DFT results

Task: estimate the r2SCAN+rVV10 result for the (010) surface of Sc2S3 (space group Fddd) (7.7 Å film).
Answer: ionization energy 5.71 eV

Q: What does r2SCAN+SOC give for Sr<sub>2</sub>SnSb<sub>2</sub> (space group P4/mbm) (remark: doubtful)?
A: The near-Fermi-level density of states (DOS, window half-width ≈ 0.2 eV) is 0.559 states/eV per atom.

Q: What does r²SCAN give for a chromium atom occupying a manganese lattice site (Cr<sub>Mn</sub>) in RaMn<sub>2</sub>O<sub>3</sub> (space group C2/m) (1-in-12 replacement)?
A: The total magnetization of the cell is 1 μB and the largest single-site spin moment (m<sub>max</sub>) is 4.141 μB.

Task: estimate the HSE06 result for ordered In0.2Ga0.2Al0.6Sb(010) surface (space group No. 44) (6.6 Å film).
Answer: avg. NN distance r<sub>NN</sub> 2.684 Å, slab thickness between the outermost nuclei 5.103 Å and shortest interatomic distance 2.656 Å

Task: estimate the HSE06+D3(BJ) result for a sheet of Ag<sub>2</sub>BrCl<sub>3</sub> (space group Pm) (5L).
Answer: near-Fermi-level density of states (DOS, window half-width ≈ 0.2 eV) 0.655 states/eV per atom

Task: estimate the PBEsol result for the neutral chlorine vacancy (V<sub>Cl</sub>) (4-fold site) in RbBeCl<sub>3</sub> (space group C2/m) (calculated in a cell of 30 atoms).
Answer: total magnetization of the cell 1 μB and largest single-site spin moment (m<sub>max</sub>) 0.173 μB

Q: What does PBEsol give for In substituting for Si in BaSi2 (space group P4332) (1 in 16) (remark: doubtful)?
A: The ΔE<sub>sub</sub> is 0.27 eV.

Task: estimate the CAM-B3LYP result for a zirconium atom occupying a hafnium lattice site (Zr<sub>Hf</sub>) in Hf<sub>2</sub>Ni<sub>2</sub>AlSb (space group Fdd2) (1-in-8 replacement).
Answer: theoretical largest spacing between adjacent energy levels near the Fermi level 2.854 eV and theoretical E<sub>LUMO</sub> − E<sub>HOMO</sub> 2.854 eV